First-principles data

ordered Sn₀.₆Ge₀.₂Si₀.₂ (space group R3m) by PET-OMat-S (machine-learned potential) → bulk elastic modulus 44 GPa
Al4B4N7As (space group Pmm2) by DFT-LDA (remark: doubtful) → CBM effective mass 1.35 mₑ